Computed values

At the r2SCAN + spin-orbit coupling + Boltzmann transport with a constant mean free path level, Nd2CuO4-type La2PdO4 (r2SCAN-relaxed structure) (remark: the same calculation in r2SCAN missed its lab check; it has a gap, or nearly one, in some functional, so may be no metal; the mean Hall coefficient's sign depends on the scattering that is assumed; may not be converged; so anisotropic that a polycrystal's value can lie far from the mean; numerically unsure, as it hardly conducts in one direction) shows an ordinary weak-field Hall coefficient at 295 K (negative if electron-like) (field along a) of 27.9 ×10⁻¹⁰ m³/C, an ordinary weak-field Hall coefficient at 295 K (negative if electron-like) (field along c) of -2.83 ×10⁻¹⁰ m³/C and an ordinary weak-field Hall coefficient at 295 K (negative if electron-like) (averaged over directions) of 17.6 ×10⁻¹⁰ m³/C.
According to r2SCAN+rVV10, Pmn21-HfO2 (polar orthorhombic) as a freestanding (101) slab 6 cation layers thick (indexed on a 3.4 × 5.1 × 3.8 Å cell, with 1 × (OH⁻ added on the positive face and H⁺ added on the negative face) per 26 Å² cell, faces named by its polarization as cut) (remark: not checked against measurements; the film left that phase as it relaxed, and what it became depends on the search; rough, as the bare film leaves this phase) has an energy change from the bare film (per pair of charges put on the faces, taking up H2O, negative if favorable) of -0.259 eV.
At the scalar-relativistic LDA level, the Cl–Tl pair (neutral atoms, isolated) (zero of energy at infinitely separated atoms, lowest electronic state obtained) (remark: not checked against measurements; lacks spin-orbit coupling, which matters here) shows an interaction energy (1.6 Å apart) of 8.874 eV, an interaction energy (1.8 Å apart) of 0.616 eV, an interaction energy (2 Å apart) of -3.097 eV and an interaction energy (2.2 Å apart) of -4.618 eV.
At the optB88-vdW//r2SCAN+rVV10 level, MoO2Cl2 adsorbed on a full inhibitor layer of HCOOH (bound by HCOOH + OH* → CHO2* + H2O; 4.1 per nm²) on amorphous SiO2 film surface with an areal OH density of 4.1/nm² (1.45 nm² periodic slab model) (remark: not checked against measurements; one patch of a glass that a learned potential made; the slab has a lower form) shows a molecular adsorption energy (negative if bound) of -0.98 eV.
According to ωB97M-V/SMD//B3LYP-D4, HF2⁻-mediated Zr–O bond scission in the ZrO2 model cluster Zr(OH)3-OZr(OH)3 in water (plus 3 explicit H2O, etchant conc. 1 M, route beginning with attachment of the incoming group to the metal) (remark: this method missed its lab check; the metal has fewer neighbors than in many solids, so may react far more easily than its film; the metal may hold too few waters; ωB97M-V's barriers on metals are below measured ones; forms with a further bridge, which can be much lower, were left out) has a gas-phase electronic part of the Gibbs energy barrier at 25 °C of 71.3 kJ/mol, a continuum solvation part of the Gibbs energy barrier at 25 °C of -10.8 kJ/mol, a zero-point part of the Gibbs energy barrier at 25 °C of -7.6 kJ/mol, a thermal enthalpy part of the Gibbs energy barrier at 25 °C of 0.3 kJ/mol and an entropic (-TΔS) part of the Gibbs energy barrier at 25 °C of -1.7 kJ/mol.
At the PW6B95-D3(BJ)//ωB97X-D3(BJ) level, the gas-phase ligand exchange WCl5 + SiH2I2 → WCl4I + SiH2ClI (remark: not checked against measurements; strong spin-orbit coupling is left out) shows a reaction enthalpy at 298 K of -19.8 kJ/mol.
At the PBEsol on rescaled r2SCAN geometries level, an unsupported (110) film with a thickness of 0.21 nm, made of ruthenium aluminide (space group No. 221) (1-atomic-layer slab) (remark: not checked against measurements) shows an excess energy over the bulk crystal (0 K) of 2.008 eV/atom and an excess energy per nominal surface area (0 K) of 2.57 J/m².
According to LC-ωPBE-D3(BJ)/SMD//B3LYP-D4, the aqueous cleavage of the Si-O bond of Si(NHSiH3)(OSiH3)(OH)-OSiH3 (a cluster model of silicon oxynitride) by OH⁻ (3 further explicit waters, etchant at 1 mol/L, associative path) (remark: this method missed its lab check) has a Gibbs energy barrier at 25 °C (largest rise from the reactants or any minimum reached first) of 49.9 kJ/mol and a log10 of the Eyring rate per bond in s⁻¹ (25 °C, 1 mol/L of etchant) of 4.1.
According to r2SCAN with HSE06 band edges, Sn on Pb's site in tetragonal PbTiO3 (space group P4mm) (with the pure elements as reservoirs) (remark: not checked against measurements) has a formation energy with Fermi level in mid gap of 0.34 eV and a most stable charge with Fermi level in mid gap of 0.00 e.
At the DFT-r2SCAN level, an O atom (bonded to 1 Ga and 2 Zn; 2.79 Å from the defect) at an O vacancy holding two H (charge +2; as one H on metal and a hydroxyl; the missing O was bonded to 1 In and 3 Zn; nearest metals Zn at 1.7 Å, Zn at 2.2 Å, Zn at 2.2 Å, In at 2.5 Å and Zn at 3.0 Å) in amorphous mixed oxide of indium, gallium and zinc in the atomic proportions 2:1:3 (remark: not checked against measurements; a learned potential made the glass; without the cell's charged background, about 0.2 eV higher per unit of positive charge; with the core hole its sign may differ) shows an initial-state O 1s binding-energy shift (relative to its element's mean in the defect-free film) of 0.22 eV and an initial-state O 1s binding-energy shift (relative to the same atom without the defect) of -0.15 eV.
At the PBE0-D3(BJ)//ωB97X-D3(BJ) level, the gas-phase dissociative electron attachment e⁻ + GeMeF2 → GeF2 + CH3⁻ (remark: not checked against measurements) shows a thermochemical threshold energy at 0 K of 1.15 eV.
According to r2SCAN on r2SCAN+rVV10 geometries, intact adsorbed W(CO)6 on clean NiAl(110) surface (surface concentration Γ = 1.08 nm⁻²) (remark: at best metastable, as a reacted form is lower) has a work function with the adsorbate of 4.80 eV.
At the LDA on r2SCAN geometries level, slip by 1/2[1-10] on (111) in SiC (space group F-43m) (in the shuffle set, with 10×10²⁰ free holes per cm³) (remark: not checked against measurements) shows a unstable stacking fault energy (also relaxed sideways) of 3377 mJ/m².
According to transition-state theory on rev-vdW-DF2//r2SCAN+rVV10, HfCl4 adsorbed on a full inhibitor layer of 2,2,6,6-tetramethyl-3,5-heptanedione (enol) (bound by Hthd → C11H19O2* + ½ H2; 1.9 per nm²), less one molecule per cell, on clean (0001) surface of ruthenium (surface cell area 1.57 nm², p = 10 Pa) (remark: not checked against measurements; with estimated vibrations) has a log10 of the equilibrium fractional coverage by the intact molecule, ignoring reactions (250 °C) of 0.0.
At the ωB97X-D3(BJ) level, the gas-phase oxidative addition Rh(C2H4)2(acac) + SiH4 → RhH(C2H4)2(SiH3)(acac) (acac: acetylacetonate) shows an activation entropy at 298 K and 1 bar (from separated reactants, singlet path) of -151.0 J/(mol K) and a zero-point contribution to the activation enthalpy (from separated reactants, singlet path) of 8.9 kJ/mol.
At the B2GP-PLYP-D3(BJ)//ωB97X-D3(BJ) level, the CuF + NH2 dissociation channel of the isolated CuF(NH2) molecule (remark: not checked against measurements; the double hybrid and the other functionals disagree) shows a bond dissociation energy at 0 K of 1.83 eV.
At the ωB97M-V//ωB97X-D3(BJ) level, gaseous Mo(PhEt)(CO)2 (name: dicarbonyl(ethylbenzene)molybdenum) (remark: not checked against measurements) shows a vertical ionization energy of 6.78 eV, an adiabatic ionization energy of 6.48 eV, a vertical electron affinity of 0.80 eV, an adiabatic electron affinity of 1.02 eV and an anion vertical detachment energy of 1.25 eV.
According to r2SCAN on r2SCAN+rVV10 geometries, an In atom (bonded to 3 Cl, and to 2 O of the surface) of intact adsorbed InCl3 on hydroxylated α-Al2O3(0001), with 15.3 bridging OH per nm² (coverage 0.73 per nm²) has a Bader charge of In (ground state) of 1.80 e, a Bader charge of In (with the core hole, counting its charge) of 2.18 e and an adsorbate's gain of Bader electrons with the core hole (which overstates the charge transfer) of 0.23.
At the r2SCAN+rVV10 level, a pseudomorphic Ni overlayer on Pd(111) (2 ML film) (remark: the slab's magnetism may be an artefact) shows a work function of 4.26 eV, a shortest distance from the first layer to substrate Pd of 2.57 Å, a Bader charge per atom of the first layer of 0.24 e, a magnitude of the top layer's Hirshfeld spin moment per atom of 0.86 μB and a top layer's d-band centre relative to the Fermi level of -1.55 eV.
According to TASK, near-interfacial V_O defect with one H atom added, a-SiO2 on a-InGaZnO4, model #2 (d_int = 6.6 Å (in a-InGaZnO4, from interface #1)) (remark: one site in one model; a metastable level in HSE06; the passivant doesn't stay bonded at the defect; the same calculation in HSE06 missed its lab check) has a transition level above valence band of amorphous InGaZnO4 (+2/+1) of 1.02 eV.
At the DFT-HSE06 level, F on O's site in amorphous InGaZnO4 of low density (5.24 g/cm³) (mean over 6 sites with 2 Ga + 1 Zn around the replaced O) (remark: a learned potential made the glass; not checked against measurements; some of its traps are shallow in r2SCAN, and may ionise in a larger cell) shows a transition level below conduction band (+1/-1) of -0.54 eV.
At the HSE06 on r2SCAN+rVV10 geometries level, Y-doped wurtzite GaN with Y on 25% of cation sites (0 GPa, one Ga36Y12N48 quasirandom supercell, lowest of the unconstrained ferroelectric switching paths found, 48 formula units) shows a calculated band gap (at the transition state) of 2.67 eV.
According to HSE06 ΔSCF on r2SCAN geometries, a Zn atom (neighbours O at 1.94, 1.96, 1.98 and 2.02 Å; nearest metal Zn at 2.92 Å) in indium zinc oxide (amorphous, 1 In per 3 Zn) (defect-free, melt-quenched sample 2) (remark: not checked against measurements; a learned potential made the glass) has a core-level Zn 2p binding-energy shift (relative to its element's mean in the defect-free film) of 0.13 eV.
According to r2SCAN with HSE06 band edges, a vanadium-on-calcium substitution in cubic calcium fluoride (using elemental reference phases for the atomic chemical potentials) (remark: not checked against measurements) has a formation energy with Fermi level in mid gap of 3.41 eV and a most stable charge with Fermi level in mid gap of 1 e.